Relaxed structures from a DFT study of interstitial Au at the Lomer edge dislocation in Si (Fd-3m)

They can include metastable forms and reference structures, such as a clean host or a free molecule. Learned potentials proposed many of the starting structures, and made any amorphous part.

The defect in the dipole's cell (AuSi560, charge -1), relaxed in r2SCAN:
561
Lattice="19.118 -19.3038 -1.9265 19.1181 19.3038 1.9234 0 0 15.3992" pbc="T T T"
Si 19.247 -17.229 0.004
Si 21.25 -15.857 0
Si 17.487 -15.759 0.036
Si 15.893 -11.682 0.001
Si 19.634 -11.729 0.001
Si 23.461 -11.74 -0.001
Si 12.123 -11.568 -0.001
Si 25.43 -10.381 -0.002
Si 14.044 -10.301 0
Si 17.778 -10.321 0
Si 21.548 -10.341 -0.001
Si 8.271 -6.483 0
Si 12.102 -6.482 -0.001
Si 15.8 -6.321 -0.001
Si 27.135 -6.267 -0.002
Si 19.482 -6.208 -0.002
Si 23.313 -6.198 -0.002
Si 31.184 -6.007 -0.002
Si 10.187 -5.244 -0.001
Si 6.494 -5.03 -0.001
Si 13.879 -5.029 -0.001
Si 17.54 -4.819 -0.002
Si 21.33 -4.817 -0.002
Si 25.181 -4.787 -0.002
Si 28.975 -4.849 -0.002
Si 33.345 -4.725 -0.002
Au 30.331 -2.277 -0.002
Si 9.011 -1.248 -0.002
Si 11.387 -1.248 -0.001
Si 5.449 -0.762 -0.001
Si 14.958 -0.761 -0.002
Si 1.615 -0.693 -0.001
Si 18.816 -0.705 -0.002
Si 22.672 -0.666 -0.002
Si 26.587 -0.55 -0.002
Si 36.022 -0.621 -0.003
Si 32.475 -0.21 -0.003
Si 28.853 -3.25 1.747
Si 32.022 -1.679 1.731
Si 18.884 -18.579 1.924
Si 21.41 -14.491 1.928
Si 19.565 -13.074 1.94
Si 23.401 -13.136 1.928
Si 15.833 -12.991 1.929
Si 10.188 -9.025 1.925
Si 14.037 -9.02 1.926
Si 17.765 -8.991 1.928
Si 21.526 -8.962 1.93
Si 29.29 -8.924 1.925
Si 8.26 -7.757 1.925
Si 12.116 -7.756 1.925
Si 15.877 -7.63 1.926
Si 19.602 -7.567 1.927
Si 23.434 -7.583 1.932
Si 10.194 -3.997 1.924
Si 6.599 -3.73 1.925
Si 13.791 -3.728 1.924
Si 17.346 -3.462 1.923
Si 21.128 -3.446 1.922
Si 24.984 -3.377 1.916
Si 33.652 -3.318 1.894
Si 8.512 -2.48 1.924
Si 11.877 -2.48 1.925
Si 5.019 -2.096 1.924
Si 15.374 -2.095 1.923
Si 19.142 -2.052 1.924
Si 22.947 -2.032 1.916
Si 35.696 -2 1.915
Si 26.825 -1.947 1.901
Si 7.957 1.901 1.925
Si 12.444 1.902 1.925
Si 3.972 2.032 1.928
Si 16.438 2.029 1.924
Si 20.292 2.059 1.924
Si 24.089 2.096 1.924
Si 27.659 2.426 1.895
Si 31.03 2.483 1.918
Si 10.2 3.121 1.925
Si 6.066 3.352 1.926
Si 14.336 3.352 1.924
Si 18.279 3.444 1.925
Si 22.108 3.461 1.925
Si 25.728 3.68 1.911
Si 32.954 3.731 1.926
Si 29.323 3.975 1.918
Si 8.252 7.487 1.924
Si 12.125 7.497 1.924
Si 16.029 7.583 1.924
Si 19.875 7.564 1.924
Si 23.616 7.607 1.922
Si 27.38 7.731 1.923
Si 10.183 8.934 1.924
Si 14.05 8.953 1.924
Si 17.953 8.962 1.924
Si 21.728 8.974 1.923
Si 25.458 8.997 1.923
Si 29.309 8.999 1.922
Si 23.687 12.984 1.923
Si 16.11 13.141 1.924
Si 19.988 13.105 1.924
Si 18.135 14.504 1.924
Si 21.944 14.486 1.924
Si 17.628 -14.436 1.956
Si 25.391 -8.987 1.955
Si 27.294 -7.563 1.967
Si 34.657 2.219 1.993
Si 8.272 -6.481 3.85
Si 12.106 -6.479 3.849
Si 27.32 -6.027 3.834
Si 31.254 -5.976 3.81
Si 10.189 -5.243 3.849
Si 6.493 -5.029 3.849
Si 13.886 -5.028 3.85
Si 17.556 -4.817 3.848
Si 21.363 -4.808 3.848
Si 25.242 -4.746 3.845
Si 33.351 -4.702 3.82
Si 29.261 -4.52 3.777
Si 9.005 -1.247 3.85
Si 14.962 -0.761 3.85
Si 22.69 -0.671 3.846
Si 35.95 -0.653 3.848
Si 26.625 -0.567 3.834
Si 32.033 -0.522 3.799
Si 16.767 0.674 3.85
Si 20.635 0.713 3.849
Si 24.507 0.756 3.845
Si 34.155 0.796 3.847
Si 28.133 1.196 3.827
Si 30.524 1.226 3.827
Si 14.212 4.751 3.85
Si 18.102 4.815 3.849
Si 21.921 4.814 3.849
Si 25.62 4.992 3.837
Si 29.313 5.219 3.845
Si 16.103 6.18 3.85
Si 19.971 6.197 3.849
Si 23.691 6.288 3.843
Si 27.393 6.454 3.847
Si 31.23 6.462 3.849
Si 21.727 10.31 3.849
Si 25.457 10.28 3.849
Si 14.043 10.393 3.847
Si 16.039 11.743 3.848
Si 19.886 11.737 3.849
Si 23.616 11.671 3.849
Si 12.106 11.842 3.839
Si 22.162 15.841 3.848
Si 18.385 15.877 3.842
Si 20.376 17.262 3.843
Si 19.219 -17.243 3.851
Si 21.23 -15.864 3.85
Si 17.415 -15.827 3.853
Si 15.887 -11.683 3.854
Si 19.636 -11.723 3.863
Si 23.454 -11.749 3.863
Si 12.118 -11.572 3.853
Si 25.421 -10.397 3.872
Si 14.039 -10.303 3.852
Si 17.775 -10.323 3.854
Si 21.55 -10.34 3.86
Si 15.811 -6.316 3.85
Si 19.506 -6.198 3.85
Si 23.363 -6.174 3.852
Si 11.384 -1.246 3.85
Si 5.43 -0.763 3.851
Si 1.571 -0.701 3.851
Si 18.824 -0.706 3.851
Si 7.559 0.55 3.85
Si 12.833 0.55 3.85
Si 3.628 0.675 3.851
Si 10.197 4.583 3.851
Si 6.181 4.747 3.852
Si 33.022 5.025 3.852
Si 8.235 6.044 3.853
Si 12.154 6.05 3.85
Si 17.954 10.352 3.85
Si 29.304 -3.094 5.742
Si 31.585 -1.876 5.737
Si 18.861 -18.591 5.772
Si 17.593 -14.476 5.774
Si 21.398 -14.499 5.778
Si 19.54 -13.102 5.775
Si 23.392 -13.145 5.782
Si 15.822 -13.003 5.774
Si 10.188 -9.023 5.774
Si 14.039 -9.016 5.774
Si 17.773 -8.984 5.775
Si 21.547 -8.945 5.776
Si 25.439 -8.928 5.773
Si 29.308 -8.896 5.766
Si 8.259 -7.756 5.775
Si 12.117 -7.754 5.774
Si 15.881 -7.628 5.774
Si 19.614 -7.562 5.775
Si 23.457 -7.564 5.776
Si 27.36 -7.465 5.767
Si 10.192 -3.996 5.774
Si 6.586 -3.728 5.774
Si 13.798 -3.725 5.774
Si 17.374 -3.46 5.773
Si 21.195 -3.436 5.773
Si 25.14 -3.344 5.769
Si 33.474 -3.329 5.762
Si 8.504 -2.48 5.774
Si 11.879 -2.48 5.775
Si 4.995 -2.099 5.774
Si 15.39 -2.097 5.773
Si 19.18 -2.051 5.774
Si 23.035 -2.021 5.772
Si 35.586 -2.01 5.767
Si 27.038 -1.897 5.766
Si 7.949 1.9 5.776
Si 12.444 1.902 5.775
Si 3.954 2.027 5.777
Si 16.438 2.028 5.775
Si 20.293 2.057 5.774
Si 24.091 2.089 5.771
Si 34.552 2.112 5.777
Si 27.63 2.438 5.755
Si 31.008 2.454 5.762
Si 10.196 3.121 5.776
Si 6.055 3.349 5.776
Si 14.336 3.353 5.776
Si 18.279 3.444 5.775
Si 22.109 3.457 5.774
Si 25.71 3.693 5.766
Si 32.927 3.71 5.769
Si 29.312 3.964 5.765
Si 8.255 7.489 5.779
Si 12.127 7.499 5.776
Si 16.028 7.585 5.774
Si 19.875 7.563 5.775
Si 23.618 7.602 5.771
Si 27.378 7.727 5.774
Si 10.188 8.939 5.778
Si 14.05 8.957 5.773
Si 17.954 8.962 5.775
Si 21.73 8.971 5.772
Si 25.458 8.995 5.774
Si 29.306 8.998 5.774
Si 23.685 12.985 5.774
Si 19.985 13.107 5.774
Si 16.114 13.157 5.766
Si 18.13 14.508 5.766
Si 21.94 14.486 5.772
Si 19.215 -17.247 7.695
Si 21.224 -15.871 7.695
Si 17.413 -15.83 7.693
Si 15.889 -11.683 7.694
Si 19.64 -11.722 7.685
Si 23.47 -11.729 7.695
Si 12.119 -11.572 7.695
Si 25.444 -10.36 7.696
Si 14.04 -10.304 7.695
Si 17.778 -10.323 7.695
Si 21.554 -10.337 7.691
Si 8.272 -6.48 7.699
Si 12.108 -6.478 7.698
Si 15.816 -6.314 7.698
Si 19.517 -6.194 7.698
Si 23.385 -6.162 7.698
Si 27.344 -6.019 7.697
Si 31.269 -6.005 7.697
Si 10.189 -5.242 7.699
Si 6.491 -5.029 7.699
Si 13.89 -5.027 7.698
Si 17.565 -4.817 7.698
Si 21.38 -4.806 7.698
Si 25.274 -4.734 7.698
Si 33.34 -4.718 7.697
Si 29.307 -4.541 7.697
Si 9.002 -1.247 7.698
Si 11.383 -1.245 7.699
Si 5.42 -0.766 7.699
Si 14.966 -0.763 7.698
Si 1.553 -0.707 7.699
Si 18.833 -0.708 7.698
Si 22.706 -0.669 7.698
Si 35.917 -0.663 7.696
Si 26.652 -0.554 7.697
Si 31.974 -0.548 7.696
Si 7.553 0.547 7.699
Si 12.835 0.548 7.699
Si 3.616 0.67 7.699
Si 16.772 0.673 7.698
Si 20.643 0.712 7.698
Si 24.518 0.759 7.698
Si 34.112 0.773 7.696
Si 28.125 1.224 7.697
Si 30.51 1.233 7.697
Si 10.196 4.584 7.701
Si 6.177 4.746 7.702
Si 14.212 4.753 7.7
Si 18.1 4.817 7.699
Si 21.921 4.812 7.699
Si 25.613 4.992 7.697
Si 33.014 5.008 7.697
Si 29.309 5.204 7.697
Si 8.235 6.046 7.703
Si 12.154 6.053 7.702
Si 16.101 6.184 7.7
Si 19.971 6.196 7.699
Si 23.687 6.289 7.698
Si 27.392 6.447 7.697
Si 31.225 6.45 7.697
Si 21.728 10.309 7.698
Si 25.456 10.281 7.698
Si 14.046 10.405 7.691
Si 17.953 10.357 7.697
Si 19.886 11.738 7.698
Si 23.616 11.672 7.698
Si 16.039 11.755 7.694
Si 12.12 11.872 7.679
Si 22.127 15.843 7.698
Si 18.305 15.874 7.696
Si 20.323 17.255 7.696
Si 18.883 -18.581 9.623
Si 21.406 -14.495 9.612
Si 17.626 -14.438 9.588
Si 19.563 -13.078 9.604
Si 23.398 -13.143 9.61
Si 15.832 -12.993 9.617
Si 10.19 -9.025 9.622
Si 14.041 -9.019 9.62
Si 17.773 -8.988 9.619
Si 21.541 -8.955 9.617
Si 25.438 -8.93 9.62
Si 29.308 -8.897 9.628
Si 8.261 -7.758 9.623
Si 12.118 -7.756 9.622
Si 15.882 -7.63 9.62
Si 19.613 -7.565 9.619
Si 23.452 -7.57 9.617
Si 27.359 -7.467 9.626
Si 10.191 -3.996 9.623
Si 6.585 -3.728 9.623
Si 13.798 -3.726 9.623
Si 17.374 -3.46 9.622
Si 21.195 -3.436 9.623
Si 25.141 -3.344 9.626
Si 33.474 -3.329 9.632
Si 8.504 -2.48 9.623
Si 11.879 -2.48 9.623
Si 4.995 -2.099 9.624
Si 15.39 -2.097 9.623
Si 19.18 -2.052 9.623
Si 23.035 -2.021 9.624
Si 35.586 -2.011 9.625
Si 27.038 -1.897 9.629
Si 7.949 1.898 9.622
Si 12.444 1.901 9.623
Si 3.954 2.025 9.622
Si 16.438 2.028 9.622
Si 20.293 2.057 9.622
Si 24.091 2.089 9.625
Si 34.55 2.11 9.615
Si 27.629 2.437 9.638
Si 31.007 2.454 9.632
Si 10.197 3.119 9.623
Si 6.056 3.346 9.622
Si 14.337 3.352 9.623
Si 18.279 3.444 9.623
Si 22.109 3.456 9.623
Si 25.71 3.693 9.629
Si 32.927 3.709 9.625
Si 29.312 3.963 9.629
Si 8.262 7.503 9.623
Si 12.128 7.509 9.623
Si 16.025 7.593 9.623
Si 19.873 7.566 9.623
Si 23.618 7.602 9.625
Si 27.379 7.726 9.621
Si 10.194 8.959 9.623
Si 14.048 8.971 9.623
Si 17.953 8.967 9.623
Si 21.73 8.972 9.623
Si 25.458 8.994 9.621
Si 29.307 8.998 9.62
Si 23.682 12.986 9.622
Si 19.981 13.108 9.623
Si 16.112 13.152 9.624
Si 18.121 14.503 9.623
Si 21.934 14.485 9.623
Si 29.304 -3.094 9.653
Si 31.585 -1.875 9.657
Si 19.247 -17.23 11.541
Si 21.251 -15.857 11.543
Si 17.487 -15.76 11.509
Si 23.454 -11.751 11.531
Si 15.892 -11.683 11.544
Si 19.633 -11.731 11.54
Si 12.123 -11.569 11.546
Si 25.421 -10.398 11.523
Si 14.044 -10.302 11.545
Si 17.777 -10.322 11.544
Si 21.547 -10.345 11.54
Si 8.272 -6.482 11.547
Si 12.107 -6.481 11.547
Si 15.811 -6.318 11.546
Si 19.505 -6.201 11.544
Si 23.362 -6.177 11.541
Si 10.19 -5.244 11.547
Si 6.493 -5.03 11.548
Si 13.887 -5.029 11.546
Si 17.556 -4.818 11.547
Si 21.362 -4.81 11.546
Si 25.241 -4.747 11.548
Si 9.005 -1.248 11.547
Si 11.384 -1.246 11.548
Si 5.43 -0.764 11.547
Si 14.962 -0.762 11.546
Si 1.571 -0.702 11.548
Si 18.824 -0.707 11.546
Si 22.69 -0.671 11.549
Si 35.949 -0.654 11.544
Si 7.559 0.549 11.548
Si 12.834 0.549 11.547
Si 3.628 0.674 11.548
Si 16.767 0.674 11.547
Si 20.635 0.712 11.547
Si 34.154 0.795 11.546
Si 10.198 4.584 11.545
Si 6.182 4.748 11.543
Si 14.213 4.752 11.547
Si 18.101 4.817 11.546
Si 21.921 4.814 11.546
Si 33.021 5.024 11.541
Si 29.312 5.218 11.549
Si 8.238 6.047 11.542
Si 12.155 6.053 11.545
Si 16.101 6.184 11.546
Si 19.971 6.198 11.546
Si 27.392 6.454 11.547
Si 31.23 6.461 11.544
Si 21.727 10.311 11.547
Si 25.457 10.281 11.546
Si 17.952 10.357 11.55
Si 19.885 11.74 11.548
Si 23.616 11.671 11.546
Si 22.127 15.843 11.548
Si 20.323 17.255 11.549
Si 27.32 -6.028 11.56
Si 31.254 -5.976 11.585
Si 33.351 -4.702 11.575
Si 29.26 -4.52 11.618
Si 26.625 -0.567 11.561
Si 32.032 -0.522 11.595
Si 24.507 0.756 11.551
Si 28.133 1.195 11.567
Si 30.524 1.225 11.567
Si 25.62 4.991 11.557
Si 23.691 6.287 11.552
Si 14.046 10.405 11.557
Si 16.039 11.754 11.554
Si 12.119 11.872 11.569
Si 18.305 15.873 11.55
Si 25.391 -8.988 13.44
Si 27.294 -7.564 13.427
Si 34.657 2.218 13.4
Si 18.937 -18.572 13.472
Si 17.617 -14.452 13.472
Si 21.411 -14.49 13.471
Si 19.557 -13.086 13.471
Si 23.402 -13.135 13.469
Si 15.837 -12.989 13.473
Si 10.189 -9.024 13.473
Si 14.039 -9.02 13.472
Si 17.766 -8.991 13.47
Si 21.527 -8.962 13.466
Si 29.29 -8.925 13.469
Si 8.26 -7.757 13.473
Si 12.117 -7.756 13.472
Si 15.878 -7.63 13.472
Si 19.602 -7.568 13.469
Si 23.434 -7.584 13.463
Si 10.194 -3.999 13.473
Si 6.599 -3.73 13.473
Si 13.791 -3.729 13.472
Si 17.346 -3.464 13.472
Si 21.128 -3.447 13.473
Si 24.983 -3.378 13.478
Si 33.651 -3.317 13.5
Si 8.512 -2.481 13.473
Si 11.877 -2.481 13.472
Si 5.019 -2.097 13.475
Si 15.374 -2.097 13.472
Si 19.142 -2.053 13.471
Si 22.947 -2.033 13.479
Si 35.696 -2 13.478
Si 26.824 -1.948 13.493
Si 7.958 1.902 13.471
Si 12.444 1.902 13.472
Si 3.973 2.032 13.469
Si 16.438 2.029 13.472
Si 20.292 2.06 13.471
Si 24.089 2.096 13.472
Si 27.659 2.426 13.498
Si 31.03 2.483 13.477
Si 10.2 3.122 13.471
Si 6.066 3.351 13.469
Si 14.336 3.353 13.472
Si 18.278 3.445 13.471
Si 22.108 3.461 13.471
Si 25.728 3.68 13.483
Si 32.954 3.73 13.467
Si 29.323 3.975 13.476
Si 8.254 7.488 13.468
Si 12.127 7.498 13.471
Si 16.028 7.585 13.473
Si 19.875 7.563 13.472
Si 23.616 7.607 13.472
Si 27.38 7.731 13.471
Si 10.188 8.938 13.469
Si 14.049 8.957 13.475
Si 17.954 8.962 13.472
Si 21.728 8.974 13.472
Si 25.458 8.997 13.471
Si 29.309 8.999 13.471
Si 23.686 12.985 13.471
Si 19.985 13.108 13.473
Si 16.114 13.157 13.481
Si 18.13 14.508 13.48
Si 21.94 14.485 13.473
Si 28.853 -3.251 13.648
Si 32.02 -1.68 13.663
Si 7.571 0.552 15.398
Si 12.832 0.551 15.398
Si 3.656 0.682 15.398
Si 16.763 0.675 15.397
Si 20.626 0.716 15.397
Si 24.488 0.767 15.397
Si 34.432 1.05 15.396
Si 28.193 1.142 15.396
Si 30.619 1.219 15.397
Si 10.197 4.582 15.397
Si 6.181 4.747 15.397
Si 14.212 4.751 15.398
Si 18.102 4.815 15.398
Si 21.921 4.814 15.398
Si 25.617 4.998 15.397
Si 33.031 5.025 15.396
Si 29.317 5.226 15.397
Si 8.235 6.044 15.396
Si 12.154 6.05 15.397
Si 16.103 6.18 15.398
Si 19.972 6.197 15.398
Si 23.688 6.292 15.397
Si 27.394 6.457 15.397
Si 31.237 6.462 15.396
Si 21.727 10.311 15.396
Si 25.457 10.281 15.397
Si 14.043 10.393 15.4
Si 17.954 10.352 15.397
Si 16.039 11.743 15.399
Si 19.885 11.738 15.397
Si 23.616 11.672 15.396
Si 12.106 11.842 15.408
Si 22.162 15.84 15.398
Si 18.385 15.877 15.405
Si 20.376 17.261 15.402
